CHCHCHCHCCHO adsorbed on the Ir(211) surface by optB88-vdW//rev-vdW-DF2 (remark: the same calculation in rev-vdW-DF2 missed its lab check) -> formation energy (against CH4(g), H2O(g) and H2(g)) 4.81 eV